Computed values

Q: What does r²SCAN give for an O atom (bonded to 2 Ga and 1 Zn; 3.01 Å from the defect) at interstitial H (charge +1; as a hydroxyl; nearest metals Ga at 2.4 Å, Ga at 2.6 Å, In at 2.8 Å, Zn at 3.1 Å and In at 3.3 Å) in amorphous mixed oxide of indium, gallium and zinc in the atomic proportions 1:1:2 (remark: such values missed their lab check; a learned potential made the glass)?
A: The oxygen-17 quadrupolar coupling C_Q is 4.01 MHz and the quadrupole asymmetry parameter η is 0.48.

Q: What does r²SCAN give for an O atom (bonded to 3 Ga; 3.01 Å from the defect) at an O vacancy (charge 0; the missing O was bonded to 3 Ga; nearest metals Ga at 1.5 Å, Ga at 1.9 Å, Ga at 2.5 Å, Ga at 3.1 Å and Ga at 3.5 Å) in amorphous Ga-Zn-O with Ga:Zn = 5:1 (remark: such values missed their lab check; a learned potential made the glass)?
A: The oxygen-17 quadrupolar coupling C_Q is 5.76 MHz and the quadrupole asymmetry parameter η is 0.38.

Task: estimate the HSE06 on r2SCAN geometries result for an O atom (bonded to 2 In and 1 Ga; 3.42 Å from the defect) at interstitial H (charge -1; as a hydroxyl; nearest metals In at 2.6 Å, In at 2.7 Å, Ga at 2.8 Å, In at 2.8 Å and In at 3.0 Å) in amorphous In-Ga-O with In:Ga = 1:1 (remark: such values missed their lab check; a learned potential made the glass; the structure isn't a minimum in HSE06; metals trap two of the electrons, and in HSE06 such forms are almost never as stable as charge +1; includes a lasting rearrangement of the glass).
Answer: oxygen-17 quadrupolar coupling C_Q 5.93 MHz

Q: What does r²SCAN give for an O atom (bonded to 1 In and 3 Zn at 1.89 to 2.22 Å) in amorphous In-Zn-O with In:Zn = 1:3 (undefected host, quenched structure no. 2) (remark: such values missed their lab check; a learned potential made the glass)?
A: The oxygen-17 quadrupolar coupling C_Q is 1.71 MHz and the quadrupole asymmetry parameter η is 0.61.

Task: estimate the r²SCAN result for an O atom (bonded to 1 Ga and 3 Zn; 2.99 Å from the defect) at an O vacancy (charge 0; the missing O was bonded to 2 Ga and 1 Zn; nearest metals Ga at 1.4 Å, Ga at 1.6 Å, Zn at 1.7 Å, Zn at 3.3 Å and Zn at 3.4 Å) in amorphous Ga-Zn-O with Ga:Zn = 1:5 (remark: such values missed their lab check; a learned potential made the glass; the sign means little, as η is near 1).
Answer: oxygen-17 quadrupolar coupling C_Q -1.80 MHz and quadrupole asymmetry parameter η 0.90

Task: estimate the LAK on r2SCAN geometries result for an O atom (bonded to 2 In, 1 Ga and 1 Zn; 2.77 Å from the defect) at an O vacancy holding one H (charge -1; as H on metal; the missing O was bonded to 2 In and 1 Ga; nearest metals Ga at 2.1 Å, Ga at 2.3 Å, In at 2.6 Å, In at 2.8 Å and In at 3.5 Å) in a-InGaZnO4 (remark: such values missed their lab check; a learned potential made the glass; it may ionize in a larger cell; metals trap two of the electrons, and in HSE06 such forms are almost never as stable as charge +1).
Answer: oxygen-17 quadrupolar coupling C_Q 4.93 MHz

Q: What does LAK on r2SCAN geometries give for an O atom (bonded to 3 In and 1 Zn; 3.54 Å from the defect) at interstitial H (charge +1; as a hydroxyl; nearest metals Zn at 2.5 Å, In at 2.6 Å, In at 2.6 Å, Zn at 2.6 Å and Zn at 2.9 Å) in amorphous In-Zn oxide (In:Zn = 1:1) (remark: such values missed their lab check; a learned potential made the glass; includes a lasting rearrangement of the glass)?
A: The oxygen-17 quadrupolar coupling C_Q is 2.91 MHz.

Task: estimate the LAK on r2SCAN geometries result for an O atom (bonded to 3 Ga; 3.52 Å from the defect) at interstitial H (charge -1; as H on metal; nearest metals Ga at 1.5 Å, Ga at 2.7 Å, Ga at 2.9 Å, Ga at 3.1 Å and Ga at 3.4 Å) in a-Ga2O3 (remark: such values missed their lab check; a learned potential made the glass; usually not the lowest form at this charge).
Answer: oxygen-17 quadrupolar coupling C_Q 4.72 MHz

Task: estimate the LAK on r2SCAN geometries result for an O atom (bonded to 2 In and 2 Zn; 3.18 Å from the defect) at an O vacancy holding one H (charge -1; as H on metal; the missing O was bonded to 3 In and 1 Zn; nearest metals Zn at 1.7 Å, In at 2.1 Å, In at 2.4 Å, In at 2.5 Å and In at 3.5 Å) in amorphous In-Ga-Zn oxide (In:Ga:Zn = 3:1:2) (remark: such values missed their lab check; a learned potential made the glass; it may ionize in a larger cell; metals trap two of the electrons, and in HSE06 such forms are almost never as stable as charge +1; the sign means little, as η is near 1).
Answer: oxygen-17 quadrupolar coupling C_Q -1.39 MHz

Task: estimate the r²SCAN result for an O atom (bonded to 2 Ga and 1 Zn; 3.29 Å from the defect) at interstitial H (charge +1; as a hydroxyl; nearest metals Ga at 2.4 Å, Zn at 2.6 Å, Zn at 2.7 Å, Zn at 2.8 Å and Ga at 3.2 Å) in amorphous mixed oxide of indium, gallium and zinc in the atomic proportions 1:3:6 (remark: such values missed their lab check; a learned potential made the glass).
Answer: oxygen-17 quadrupolar coupling C_Q 4.91 MHz and quadrupole asymmetry parameter η 0.74

Task: estimate the r²SCAN result for an O atom (bonded to 1 Ga and 2 Zn; to 1 In, 1 Ga and 2 Zn without the defect; 3.12 Å from the defect) at an O vacancy holding one H (charge +1; as H on metal; the missing O was bonded to 4 Zn; nearest metals Zn at 2.1 Å, Zn at 2.3 Å, Zn at 2.4 Å, Zn at 2.6 Å and Zn at 3.3 Å) in amorphous mixed oxide of indium, gallium and zinc in the atomic proportions 1:1:4 (remark: such values missed their lab check; a learned potential made the glass; includes a lasting rearrangement of the glass).
Answer: oxygen-17 quadrupolar coupling C_Q 4.19 MHz and quadrupole asymmetry parameter η 0.50

Task: estimate the r²SCAN result for an O atom (bonded to 2 In and 2 Ga; 2.43 Å from the defect) at interstitial H (charge -1; as H on metal; nearest metals In at 1.9 Å, In at 1.9 Å, Zn at 2.7 Å, In at 3.2 Å and In at 3.3 Å) in amorphous mixed oxide of indium, gallium and zinc in the atomic proportions 3:2:1 (remark: such values missed their lab check; a learned potential made the glass; usually not the lowest form at this charge).
Answer: oxygen-17 quadrupolar coupling C_Q 3.84 MHz and quadrupole asymmetry parameter η 0.58